Computed values

## corundum (Al2O3), nearest-neighbor N_{O}–V_{Al} pair, charge -3, C1 symmetry, local vibrational mode: the only one
DFT (r2SCAN) results
remark: may lie within the host's longitudinal optical band
KE(defect N)/KE(mode): 0.71
proportion of the vibrational mode's kinetic energy carried by an Al neighbour 1.83 Å away from the N of the defect (greater share of 2 such neighbours): 0.10
fraction of the mode's kinetic energy on an Al atom 1.83 Å from the defect's N (smaller fraction of 2 such atoms): 0.07
angle between the c axis and the displacement of the defect N atom: 52 degrees

## bixbyite In2O3 (space group Ia-3), Ga on In's site next to Si on In's site, charge +1, C1 symmetry, local vibrational mode: the 4th highest of 4 found about its light atoms
DFT (r2SCAN) results
highest single-atom kinetic energy fraction of the mode among 3 O neighbors at 1.70 Å from the defect Si atom: 0.32
proportion of the vibrational mode's kinetic energy carried by an O neighbour 1.70 Å away from the Si of the defect (2nd greatest share of 3 such neighbours): 0.29
KE(defect Si)/KE(mode): 0.18
fraction of the mode's kinetic energy on one O atom 1.67 Å from the defect Si atom: 0.03
mode kinetic energy fraction on O at 1.70 Å from the defect Si atom (3rd highest value among 3 such neighbors): 0.02

## α-SnO (space group P4/nmm), interstitial H, charge +1, C1 but nearly Cs symmetry, local vibrational mode: the 3rd highest of 3, a bend or wag of H across its bond to O
DFT (r2SCAN) results
remark: the structure may be metastable in r2SCAN
KE(defect H)/KE(mode): 0.94
fraction of the mode's kinetic energy on one O atom 0.99 Å from the defect H atom: 0.04
angle between the c axis and the displacement of the defect H atom: 48 degrees

## zinc-blende CdTe (space group F-43m), Ag on Cd's site next to P on Te's site, charge +2, Cs symmetry, local vibrational mode: the highest of 4, mainly a stretch of Ag-P
DFT (r2SCAN) results
remark: the structure may be metastable in r2SCAN
KE(defect P)/KE(mode): 0.76
fraction of the mode's kinetic energy on one Ag atom 2.33 Å from the defect P atom: 0.23
tilt of the defect P atom's oscillation direction away from ⟨111⟩: 4 degrees

## 3C-SiC (space group F-43m), P on Si's site next to interstitial H, 3C polytype, charge 0, C3v symmetry, local vibrational mode: the 3rd highest of 4 found about its light atoms, mostly of atoms other than the defect's H and P, 2-fold degenerate, in a phonon gap
DFT (r2SCAN) results
remark: the defect has a further local mode, which wasn't calculated
squared amplitude of the normalized mass-weighted eigenvector on a C atom 1.84 Å from the defect P, largest of 3 such values: 0.15
fraction of the mode's kinetic energy on a C atom 1.84 Å from the defect's P atom (2nd largest fraction among 3 such atoms): 0.12
3rd largest fractional contribution to the mode kinetic energy among the 3 C neighbors 1.84 Å away from the P of the defect: 0.11
fraction of the mode's kinetic energy on a nearby C atom (largest contribution among 3 such atoms): 0.06
kinetic energy distribution (KED) fraction for one carbon atom 1.90 Å from the defect's phosphorus: 0.06
normalized kinetic energy distribution (KED) weight of the C atom contributing 2nd most to the mode out of 3 nearby: 0.05

## cuprite (Cu2O), nearest-neighbor Cl_{O}–H_{i} pair, charge -2, C1 symmetry, local vibrational mode: the highest of 3, mainly a stretch of Cu-H
DFT (r2SCAN) results
remark: the structure may be metastable in r2SCAN
KE(defect H)/KE(mode): 0.99
tilt of the defect H atom's oscillation direction away from ⟨111⟩: 20 degrees

## β-Ga2O3 (space group C2/m), N on O's site next to S on O's site, charge +3, at a 3-fold site of O, C1 symmetry, local vibrational mode: the only one, shared by the defect's N and S
DFT (r2SCAN) results
KE(defect N)/KE(mode): 0.67
KE(defect S)/KE(mode): 0.28

## zinc-blende Si0.5Ge0.5, nearest-neighbor B_{Ge}–P_{Ge} pair, an ordered alloy, charge 0, Cs symmetry, local vibrational mode: the 7th highest of 10, in a phonon gap
DFT (r2SCAN) results
KE(defect P)/KE(mode): 0.18
kinetic energy distribution (KED) fraction for one silicon atom 2.10 Å from the defect's boron: 0.16
kinetic energy distribution (KED) fraction for one silicon atom 2.12 Å from the defect's boron: 0.15
kinetic energy distribution (KED) fraction for one silicon atom 2.39 Å from the defect's phosphorus: 0.10
KE(defect B)/KE(mode): 0.08